formula; space group; case; method; remark; result
amorphous InGaZnO4 with 6.9 OH per nm²; -; "surface Ga atom (bonded to 4 O, and to N of the adsorbate; 0.8 Å below the adsorbate-free surface's top heavy atom) beside intact adsorbed Zr(NMe2)4, coverage 0.86 per nm²"; HSE06 ΔSCF on r²SCAN+rVV10 geometries; "its lab check passed, but had no case like this; one small patch, and a learned potential made the glass; the surface is metastable, as it has a lower form; its calibration, in a metal, may not carry over; at best metastable, as a reacted form is lower"; Ga 2p3/2 XPS binding energy referred to the vacuum level of the surface before adsorption and calibrated to a single measured peak 1121.88 eV
unsupported 6-cation-layer (001) slab cleaved from ferroelectric o-HfO2 (Pca21); -; polar axis c, each side gains 2 H2O for every 26 Å² cell, face names follow the film's polarization when cut; r²SCAN+rVV10; "not checked against measurements; the film left that phase as it relaxed, and what it became depends on the search"; "⟨M–O⟩ bond length of 4-coordinated O at the negative polar (P⁻) termination 2.17 Å; average partial charge (Bader) of O with cation coordination number 4 at the negative polar surface -1.35 e; d_avg(OH–cation) for 1-coordinate OH at the negative polar surface 2.07 Å; mean q_Bader of OH bound to 1 cation (P− surface) -0.66 e; average M–(μ_2-OH) bond length at the P− surface 2.08 Å; ⟨q_Bader⟩ for OH coordinated by 2 cations on the negative polar face -0.66 e"
polar orthorhombic Hf0.5Zr0.5O2 (space group 29) with cation-site Bi at 12.5% and compensating O vacancies on 3.12% of the O sublattice; -; zero external stress, random alloy modelled by one Hf14Zr14Bi4O62 SQS; HSE06; not checked against measurements; mean optical dielectric constant 4.69
amorphous SiO2 with 4.1 OH per nm²; -; "reaction O-SiH2(NEt2)* → O-SiH3* + EtN=CHMe (β-hydride elimination; following O-H* + SiH2(NEt2)2 → O-SiH2(NEt2)* + HNEt2; the grafted Si is bonded to one O of the surface), 1.45 nm² cell"; transition-state theory on r²SCAN+rVV10; "not checked against measurements; one patch of a glass that a learned potential made"; "log₁₀ of the first-order rate constant for barrier crossing at 100 °C, in s⁻¹ -22.5; log₁₀ of the first-order rate constant for barrier crossing at 200 °C, in s⁻¹ -15.1; log₁₀ of the first-order rate constant for barrier crossing at 300 °C, in s⁻¹ -10.2; log₁₀ of the first-order rate constant for barrier crossing at 400 °C, in s⁻¹ -6.8"
MoSi2; I4/mmm; palladium-for-molybdenum substitution; r²SCAN + defect scattering theory; "not checked against measurements; only the initial slope, as a whole at.% may add far less"; "direction-averaged residual resistivity per atomic percent in the dilute limit 136 μΩ cm per at.%; residual resistivity increase per at.% of defects along [100], dilute limit 165 μΩ cm per at.%; c-axis residual resistivity per atomic percent in the dilute limit 78.0 μΩ cm per at.%"
bare Ru(0001); -; "reaction HfCl4 → HfCl3* + Cl* at a full inhibitor layer of methanethiol (bound by MeSH → CH3S* + ½ H2; 6.3 per nm²), 1.57 nm² cell"; r²SCAN+rVV10; "not checked against measurements; an unconfirmed saddle"; "transition-state energy referenced to the reactants at infinite separation -0.58 eV; activation barrier from the adsorbed state 0.66 eV; change in transition-state energy on inhibition, inhibited minus uninhibited, most favourable site on each surface 2.24 eV"
diamond cubic Si; -; interstitial nickel neighboring a substitutional zinc dopant, overall spin moment 2 μB when the defect charge is 0, 1 μB when it is -1; DD-r²SCAN; the spin is unsure; "charge-state transition level (-/0) referenced to the VBM 0.71 eV; charge-state transition level (-/0) under the CBM 0.44 eV"
acetylacetonate release SiCl2OC(CH3)(CHC(CH3)(O))* → acac* + SiCl2* on mixed Ni/Si-terminated NiSi(111); -; acac: acetylacetonate; optB88-vdW//rev-vdW-DF2; "not checked against measurements; the surface itself rearranges"; energy change of the surface reaction, each species adsorbed on its own 0.12 eV
amorphous Si3N4 functionalized with NH2 (4.3/nm²) and NH (4.3/nm²); -; "etch step (*N)Si(OH)3 + H2O(g) → *NH + Si(OH)4(g) (H2O breaking the last Si-N back bond; once the site has reacted with 2 H2O), Si site with initial Si-O bond lengths of 1.62, 1.64 and 1.64 Å and Si-N of 1.75 Å, cleavage of the 1.75 Å bond, 1.16 nm² surface cell"; HSE06-D3(BJ)//r²SCAN+rVV10; "one patch of a glass that a learned potential made; one site of one small amorphous model; the surface is metastable, as it has a lower form"; "calculated band gap of the thin slab before the reaction step, including surface states 4.82 eV; position of the slab's highest filled level prior to reaction, with the vacuum level set to zero -5.97 eV; LUMO level of the slab before the etch step (E_vac = 0) -1.15 eV; calculated transition-state bandgap of the thin slab with surface states 4.66 eV"
GaMgLa; P-62m; DFT-r2SCAN optimised crystal structure; r2SCAN; -; "ballistic conductance per unit area across the (0001) plane 0.0677 ×10¹⁵ S/m²; ballistic conductance per unit area across the (10-10) plane 0.0424 ×10¹⁵ S/m²; ballistic conductance per unit area across the (11-20) plane 0.0424 ×10¹⁵ S/m²; ballistic conductance per unit area across the (10-11) plane 0.0643 ×10¹⁵ S/m²"
Mo; Im-3m; Cl_i at the 71° mixed 1/2⟨111⟩ dislocation, Burgers vector b = 1/2⟨111⟩, ξ = ⟨111⟩, glide on (110), linear defect density of 1 per 8.1 Å; RPBE on PBEsol geometries; the same calculation in r2SCAN missed its lab check in other metals; segregation energy to the dislocation, sign chosen so that positive means attraction 4.61 eV
reaction O2* → 2 O* on Ir(111) precovered with 1.2 (MeCp) per nm²; -; 1.61 nm² of surface per periodic cell; rev-vdW-DF2; "this method missed its lab check on clean surfaces' barriers; any barrier to entering the layer is left out"; apparent activation barrier, referenced to the gas-phase reactant -1.65 eV
unmodified silver (111); -; ordered monolayer of the phosphonic acid C12H27O3P (R-PO(OH)2 → RPO3H* + ½ H2, R = dodecyl), 4.63 molecules/nm², 1 per cell; rev-vdW-DF2; not checked against measurements; "per-molecule reaction energy ΔEr (from the uncoated surface and gaseous reactant, ΔEr < 0 favorable) -1.96 eV; energy change per unit area on reaction of the gas with the uncoated surface (negative if energy is released) -9.1 eV/nm²; work function of the unfunctionalized surface 4.77 eV"
alpha-Al2O3; R-3c; phosphorus-for-aluminum substitution, charge 0, C3 symmetry, atom: the defect's P, with 3 O as neighbours; r2SCAN; -; "largest principal self-force constant with all other atoms frozen 24.5 eV/Å²; on-site force constant along the intermediate principal axis (all other atoms fixed) 23.2 eV/Å²; on-site IFC (softest axis, other atoms fixed) 23.2 eV/Å²"
aqueous Si-O scission with H2PO4⁻ as the etching species (Si(OSiH3)2(OH)-OSiH3 cluster for SiO2); -; 3 extra explicit H2O, [etchant] = 1 M, associative pathway; LC-ωPBE-D3(BJ)/SMD//B3LYP-D4; "this method missed its lab check; the change with temperature is unreliable"; "lg(k/s⁻¹) per bond from Eyring theory at 80 °C and c(etchant) = 1 mol/L 2.9; lg(k/s⁻¹) per bond from Eyring theory at 160 °C and c(etchant) = 1 mol/L 2.7"
amorphous InGaZnO_x (In/Ga/Zn molar ratio 2/3/1); -; "Ga atom (bonded to 4 O; 3.84 Å from the defect) at an O vacancy holding one H (charge -1; as H on metal; the missing O was bonded to 2 In, 1 Ga and 1 Zn; nearest metals In at 1.5 Å, In at 1.8 Å, In at 2.6 Å, In at 2.8 Å and Ga at 3.4 Å)"; r2SCAN; "such values missed their lab check; a learned potential made the glass; metals trap two of the electrons, and in HSE06 such forms are almost never as stable as charge +1"; "⁷¹Ga quadrupole coupling constant (C_Q) 19.2 MHz; electric-field-gradient (EFG) asymmetry η 0.40"